transition-state theory on r²SCAN+rVV10 run on S/1T-PtS2 monolayer (single adatom) (remark: this method missed its lab check on barriers; the program warned about an electronic state; the prefactor is assumed, and may be tenfold off) finished: rate per path of hopping in the easiest direction (25 °C) = 3.2e-12 s⁻¹, rate per path of hopping in the easiest direction (100 °C) = 3e-07 s⁻¹, rate per path of hopping in the easiest direction (250 °C) = 0.16 s⁻¹, rate per path of hopping in the easiest direction (400 °C) = 240 s⁻¹
transition-state theory on PBEsol with r²SCAN+rVV10's prefactor run on single vanadium atom on the (100) face of rhodium (remark: the same calculation in r2SCAN+rVV10 missed its lab check on barriers) finished: rate per path of hopping in the easiest direction (25 °C) = 0.0033 s⁻¹, rate per path of hopping in the easiest direction (100 °C) = 3.7 s⁻¹, rate per path of hopping in the easiest direction (250 °C) = 11000 s⁻¹, rate per path of hopping in the easiest direction (400 °C) = 910000 s⁻¹
transition-state theory on rev-vdW-DF2 run on single Si atom adsorbed on clean RuAl(110) (remark: the same calculation in r2SCAN+rVV10 missed its lab check on barriers) finished: rate per path of hopping in the easiest direction (25 °C) = 1.5e-08 s⁻¹, rate per path of hopping in the easiest direction (100 °C) = 0.00023 s⁻¹, rate per path of hopping in the easiest direction (250 °C) = 14 s⁻¹, rate per path of hopping in the easiest direction (400 °C) = 6200 s⁻¹
transition-state theory on RPBE with r²SCAN+rVV10's prefactor run on isolated Mo adatom on Ta(110) under 1.5% biaxial tensile strain (remark: not checked against measurements) finished: rate per path of hopping in the easiest direction (25 °C) = 16 s⁻¹, rate per path of hopping in the easiest direction (100 °C) = 3000 s⁻¹, rate per path of hopping in the easiest direction (250 °C) = 1.1e+06 s⁻¹, rate per path of hopping in the easiest direction (400 °C) = 3e+07 s⁻¹
transition-state theory on RPBE with r²SCAN+rVV10's prefactor run on single niobium atom on the (110) face of tungsten (remark: the same calculation in r2SCAN+rVV10 missed its lab check on barriers) finished: rate per path of hopping in the easiest direction (25 °C) = 62 s⁻¹, rate per path of hopping in the easiest direction (100 °C) = 7700 s⁻¹, rate per path of hopping in the easiest direction (250 °C) = 1.9e+06 s⁻¹, rate per path of hopping in the easiest direction (400 °C) = 4e+07 s⁻¹
transition-state theory on PBEsol with r²SCAN+rVV10's prefactor run on single Au atom adsorbed on clean InP(110) (remark: the same calculation in r2SCAN+rVV10 missed its lab check on barriers; the program warned about an electronic state) finished: rate per path of hopping in the easiest direction (25 °C) = 6.2e+10 s⁻¹
transition-state theory on r²SCAN+rVV10 run on isolated Au adatom on Al(111) under 3% biaxial tensile strain (remark: not checked against measurements) finished: rate per path of hopping in the easiest direction (25 °C) = 2.3e+10 s⁻¹, rate per path of hopping in the easiest direction (100 °C) = 5.4e+10 s⁻¹
transition-state theory on RPBE with r²SCAN+rVV10's prefactor run on a single Ti adatom on Mg(0001) (remark: the same calculation in r2SCAN+rVV10 missed its lab check on barriers; only a scale, as the barrier is under 3 kT) finished: rate per path of hopping in the easiest direction (25 °C) = 3.4e+11 s⁻¹, rate per path of hopping in the easiest direction (100 °C) = 4.9e+11 s⁻¹, rate per path of hopping in the easiest direction (250 °C) = 7.4e+11 s⁻¹, rate per path of hopping in the easiest direction (400 °C) = 9.3e+11 s⁻¹